[PBEsol] CrCoF6 [R-3] (remark: not the ground state; doubtful): lattice constant a = 5.022 Å
[AM05+SOC] Ni5Mn [P-6m2]: net magnetic moment = 0.67 μB per atom
[N12] CuMn2Ge [P4/mmm]: theoretical band gap = 0.00 eV
[r²SCAN] NiCoBaSb2 [I-4m2]: density of states within about 0.2 eV of the Fermi level = 0.562 states/eV per atom, spin polarisation near the Fermi level = -8.69 %, largest spin moment on one atom = 1.596 μB
[r²SCAN] B3P2Sb [P3m1], ε_biax = -0.75% in the (0001) plane: strain normal to the (0001) plane = 0.163 %
[PBEsol] InTaO4 (indium tantalate) [Cmmm], under uniaxial strain of +1% in the [100] direction: lowest optical phonon at the zone centre (negative if imaginary) = 65.25 cm⁻¹, mean lattice thermal conductivity at 300 K = 16.54 W/(m K), mean lattice thermal conductivity at 300 K with a single isotope of each element = 16.56 W/(m K)
[SevenNet-0 (machine-learned potential)] ScAlO3 [Pmn21]: formation energy = -3.10 eV per atom
[EAM (force field)] Pd2Au5Ni [C222]: bulk modulus = 172 GPa
[PBEsol] Ni3Co2Cu [P-3m1]: density of states within about 0.2 eV of the Fermi level = 1.423 states/eV per atom, spin polarisation near the Fermi level = -78.22 %, largest spin moment on one atom = 1.722 μB
[GW (G0W0@PBEsol)] Sr2TiO4 [Pbam]: theoretical smallest direct gap = 4.504 eV
[PET-OMat-S (machine-learned potential)] GaV6Ti [Amm2]: bulk modulus = 151 GPa
[r²SCAN] Mg2V2O7 (magnesium pyrovanadate) [P-1]: lowest optical phonon at the zone centre (negative if imaginary) = 68.68 cm⁻¹, mean electronic relative permittivity = 3.760, long-wavelength refractive index (mean over directions) = 1.939
[LDA] Bi2Pd [Cmce]: theoretical band gap = 0.00 eV [experiment: Bi2Pd (phase not stated): band gap = 0 eV (a metal, no gap)]
[r²SCAN+D4] MgCd3Hg2Te6 [P3m1]: mean electron effective mass = 0.06 electron masses
[r²SCAN] Fr3CsBr4Cl4 [Amm2]: theoretical band gap = 2.73 eV
[HSE06] SnSi6C [Pm]: formation energy = 0.27 eV per atom